DFT results

Crystal, Symmetry, System, Theory, Mean electron mass [electron masses]
InSiGe2C3N, "Pm, No. 6", in the unit cell of GaSiGe2C3N, HSE, 0.37